Computed values

crystal & space group & case & functional & remark & result \\
\hline
gas-phase dissociation CuCl(PMe3) → Cu(PMe3) + Cl & - & - & B2GP-PLYP-D3(BJ)//ωB97X-D3(BJ) & not checked against measurements & BDE at 0 K 5.20 eV \\
wurtzite ZnO alloyed with Cd at 8.33% of the cation sites & - & 0 GPa, Zn44Cd4O48 quasirandom supercell, single configuration, one polar domain & r2SCAN+rVV10 & this method missed its lab check & d33 piezoelectric coefficient 14.5 pm/V; d31 piezoelectric coefficient -7.1 pm/V; d15 piezoelectric coefficient -15.7 pm/V; d33,f piezo coefficient of a clamped thin film (c-axis direction) 6.55 pm/V \\
the aqueous cleavage of the Ge-F bond of Ge(OH)3-F by acid hydrolysis with H3O⁺ & - & 3 further explicit waters, etchant at 1 mol/L, associative path & ωB97M-V/C-PCM//B3LYP-D4 & this method missed its lab check; probably too high, as the hydronium must stay beside the bond & Δ‡G at 25 °C (greatest increase from the reactants or any preceding local minimum) 72.1 kJ/mol; decadic logarithm of the Eyring–Polanyi rate per bond in s⁻¹ at 25 °C with etchant at 1 mol dm⁻³ 0.2 \\
clean Cu(100) & - & C atom (bonded to H and 2 C, and to Cu of the surface; one of 3 alike) of intact adsorbed pyridine, adsorption density 0.99 nm⁻² & PBEsol ΔSCF on r2SCAN+rVV10 geometries & its lab check passed, but had no case like this & C 1s binding energy (referenced to the Fermi level, calibrated to one measured line) 284.39 eV \\
ZrN & Fm-3m, No. 225 & interstitial Cl, most stable site, Cl takes a site of N and pushes that atom out, Cl next to 4 N and 6 Zr, host N displaced off the lattice sites, Cl taken from HCl with release of H2 & PBEsol on rescaled r2SCAN geometries & not checked against measurements; the small cell strains the interstitial, raising its energy & solution energy E_sol excluding zero-point energy 7.49 eV; E_sol incl. r2SCAN ZPE 7.51 eV \\
Mo & Im-3m, No. 229 & under [100] uniaxial compressive stress & r2SCAN & - & stored elastic energy at 10.5% strain in compression 248.3 meV atom⁻¹; stored elastic energy at 12% strain in compression 314.3 meV atom⁻¹ \\
a-In–Ga–Zn–O with cation ratio In:Ga:Zn = 1:1:4 & - & random O atom, defect-free & LAK with a full core hole on r2SCAN geometries & such values missed their lab check; a learned potential made the glass & mean O K-edge absorption onset over 32 sites (cross-section threshold 0.25 Mb, 1 eV broadening, calibrated to the measured ZnO peak) 532.05 eV; oxygen K-edge X-ray absorption threshold, lowest of 32 sites, taken where the cross section reaches 0.25 Mb with 1 eV broadening and calibration against the measured peak of ZnO 531.20 eV; upper end of the range of oxygen K-edge onsets across 32 sites (defined at 0.25 Mb, 1 eV spectral broadening, energy axis calibrated with the measured ZnO peak) 532.94 eV; standard deviation (1σ) of the O K-edge absorption onset over 32 sites 0.44 eV; onset energy of oxygen K-shell absorption (0.25 Mb crossing, 1 eV spectral broadening, calibrated with the measured ZnO peak, average of the 6 atoms with bonds to 1 Ga and 2 Zn) 532.04 eV; onset energy of oxygen K-shell absorption (0.25 Mb crossing, 1 eV spectral broadening, calibrated with the measured ZnO peak, average of the 4 atoms with bonds to 1 Ga and 3 Zn) 532.44 eV \\
fluorinated monoclinic ZrO2(-111), with 18.0 F per nm² & - & etch step *ZrF4 + HF(g) → *ZrF4-F + H (on 1 O) (HF splitting its H-F bond), at a site with one Zr that starts bonded to O at 1.97, O at 1.99, O at 2.24, F at 2.02, F at 2.07, F at 2.16 and F at 2.36 Å, 1.33 nm² cell & RPBE//r2SCAN+rVV10 & not checked against measurements; the product is barely a minimum; the surface is metastable, as it has a lower form & reaction energy ΔEr (product relative to isolated reactants) 1.29 eV \\
elementary step CH3C(CH2)CH3* → CH3C(CH)CH3* + H* on Si-terminated MoSi2(10-11) (hexagonal phase) & - & - & RPBE//rev-vdW-DF2 & not checked against measurements & surface reaction energy ΔE, each adsorbate in its own cell 0.43 eV \\
Ag at the coherent Cu(111)/bilayer h-BN interface & - & 0.66 nm² of interface per solute atom, surface cell ratio 1:1, relative rotation 0°, residual BN strain 0.7% / 0.7% & RPBE+D4 & the same calculation in r2SCAN missed its lab check; an idealized interface, with no sites tried inside the BN & Rice-Wang change in work of separation per solute atom, solute on the Cu fracture surface (negative if embrittling) -0.05 eV \\
Pca2_1 HfO2:(La,Y) with 6.25% La and 6.25% Y on the cation sublattice and 3.12% charge-compensating V_O on the O sublattice & - & cell and ions relaxed to zero stress, single Hf28La2Y2O62 SQS cell & HSE06 & not checked against measurements & a lattice parameter 5.253 Å; unit-cell edge b 5.101 Å; c lattice parameter 5.143 Å \\
gaseous SnMe3(NHMe)⁺ & - & doublet, cation of: trimethyl(methylamido)tin & ωB97X-D3(BJ) & - & Sn Hirshfeld charge 0.65 e; sum of Hirshfeld atomic charges within each CH3 ligand -0.02 e; Hirshfeld charge on the methylamido ligand 0.40 e; Hirshfeld spin population on the Sn atom 0.02; spin population (Hirshfeld) of each Me ligand 0; Hirshfeld spin population on the methylamido ligand 0.95 \\
clean (111) surface of copper in comparison with amorphous HfO2 bearing 6.7 OH per square nanometer & - & initial uptake of (cyclopentadienyl)trimethoxohafnium with no inhibitor, precursor partial pressure 10 Pa & transition-state theory on r2SCAN+rVV10 (no better than guessing on published processes) & this method missed its lab check on sticking probabilities; first steps on ideal surfaces, not a film's selectivity; one patch of a glass that a learned potential made; the limits are for a further step that takes 1 s or no time; this approach missed its lab check on selectivity; uptake on HfO2 may be too high & lower limit of log10 of the uptake-rate ratio Cu(111)/HfO2 at 150 °C -1.7; lower limit of log10 of the uptake-rate ratio Cu(111)/HfO2 at 250 °C -5.2; lower limit of log10 of the uptake-rate ratio Cu(111)/HfO2 at 350 °C -6.6; upper limit of log10(R_Cu(111)/R_HfO2) for uptake at 150 °C -0.2; upper limit of log10(R_Cu(111)/R_HfO2) for uptake at 250 °C -1.4; upper limit of log10(R_Cu(111)/R_HfO2) for uptake at 350 °C -2.4 \\
c-Si & - & substitutional O impurity, neutral, O relaxed off-center, resembling a vacancy-interstitial pair & HSE06 & from a small supercell, whose images affect the defect strongly & on-site force constant of O along the softest direction 2.8 eV/Å²; O self-force constant in the principal direction of intermediate stiffness 5.5 eV/Å²; on-site spring constant k_max of oxygen in the direction of greatest stiffness 35.0 eV/Å² \\
clean W(100) & - & one impact of a neutral 25 eV He atom, incident along the normal, on a line that passes 0.46 Å from W at the top and 1.80 Å from W 1.5 Å below the top, slab at 0 K & r2SCAN molecular dynamics & not checked against measurements; one trajectory, not a mean & final count N_broken of broken slab bonds 0.00 \\
Zr(NEtMe)4 adsorbed on bare NiSi(010), in the setting Pnma, whose b is the shortest axis & - & 0.44 intact molecules per nm² & vdW-DF2 & partly dissociated, with a bond stretched by over 18%; the thin slab distorts; the surface is metastable, as it has a lower form & d_min(N_ads-Si_surf) 1.91 Å \\
one added water molecule (whole or as two hydroxyls) in amorphous In-Ga oxide (In:Ga = 2:1) & - & at a site beside a void where it rests at charge 0 as two hydroxyls, with O bonded to In at 2.12 Å, In at 2.27 Å, In at 2.50 Å, and O bonded to Ga at 1.99 Å, In at 2.12 Å, Fermi level at the conduction band minimum, against water vapour & HSE06 (relaxed in HSE06) & a learned potential made the glass; not checked against measurements, and a related check on crystals missed; without dispersion; one site in one model & energy of formation for charge state 0 -1.10 eV \\
clean Ru(0001) & - & reaction [C6H13S]* + Ru(EtCp)2 → EtCp* + [C6H13S]Ru(EtCp) (Ru(EtCp)2 = bis(ethylcyclopentadienyl)ruthenium) at a full inhibitor layer of hexanethiol (bound by HexSH → C6H13S* + ½ H2; 5.7 per nm²), less one molecule per cell,, 1.57 nm² supercell, gas pressure 10 Pa & transition-state theory on r2SCAN+rVV10 & not checked against measurements; an inhibitor lifts off the surface, over an unknown barrier; from a constrained structure, not a true saddle; includes a rearrangement of the surface; the final products' energy is unknown; the top may be a constrained point on the way into the layer; with estimated vibrations & common logarithm of the net per-site reaction rate in s⁻¹ at 150 °C, competition from other reactions ignored -34.7; common logarithm of the net per-site reaction rate in s⁻¹ at 250 °C, competition from other reactions ignored -28.4; common logarithm of the net per-site reaction rate in s⁻¹ at 350 °C, competition from other reactions ignored -24.1 \\
isolated neutral C–Zr atom pair & - & lowest-energy electronic solution found & scalar-relativistic r2SCAN & - & highest occupied molecular orbital energy at a separation of 1.5 Å -3.72 eV \\
PSG with a 1:8 P:Si atomic ratio (modeled as Si32P4O74) & - & one triplet O2 molecule, at the bottleneck of one cell, ring of 6 Si, 1 P and 7 O atoms, centered 1.99 Å from the nearest atom of the unperturbed glass, shortest contact O–O 2.48 Å & r2SCAN+rVV10 & not checked against measurements; the glass is a bond-switching model; the search can miss sites where the gas takes an electron or reacts & overall permeation barrier along the optimal minimum-energy path (MEP) through the glass, referenced to the isolated gas species 0.77 eV; activation energy for diffusion, from the most stable site to the top of the easiest path through the glass 1.08 eV; zero-point energy (ZPE) correction to the energy barrier for permeation 0.05 eV \\
non-resonant production of the fragment ion pair Sn⁺ + O2CH⁻ by electron impact on gaseous Sn(O2CH) & - & - & r2SCAN-D4//ωB97X-D3(BJ) & not checked against measurements & thermochemical threshold Eth(0 K) 7.99 eV \\
TiO2:Sn (rutile, 1 Sn_Ti in 8 f.u.) & - & (110) film clamped to the lattice of IrO2, space group P1, the ideal rutile cell's axes a ≤ b, single domain at 0 K and fixed strain & LDA & the same calculation in r2SCAN+rVV10 missed its lab check; the cell is polar, so this may be a frozen ferroelectric's response; undoped rutile TiO2 comes out much too soft & Tr(ε_static)/3 234; static dielectric constant perpendicular to the film 125; static dielectric constant ε0 in the a direction 248; zero-frequency dielectric constant for E ∥ b 267; static dielectric constant along c 187 \\
bare wurtzite ZnO(10-10) & - & reaction Zn* + MoF6(g) → [1 Mo in Zn's place, with 4 F adsorbed]* + ZnF2(g) at a top Zn atom (originally bonded to 3 O), 1.34 nm² cell & RPBE//r2SCAN+rVV10 & not checked against measurements & ΔE of the conversion reaction -1.03 eV \\
amorphous GaZnO_x (Ga/Zn = 5/1) & - & O atom (bonded to 3 Ga; 2.79 Å from the defect) at an O vacancy holding one H (charge +1; as H on metal; the missing O was bonded to 3 Ga; nearest metals Ga at 1.7 Å, Ga at 1.8 Å, Ga at 2.2 Å, Ga at 3.5 Å and Ga at 3.5 Å) & r2SCAN & not checked against measurements; a learned potential made the glass; without the cell's charged background, about 0.2 eV higher per unit of positive charge; with the core hole its sign may differ & O 1s binding energy shift without final-state effects, relative to the O average in the defect-free film 0.57 eV; O 1s binding energy shift in the initial-state approximation, relative to the same atom without the defect 0.55 eV \\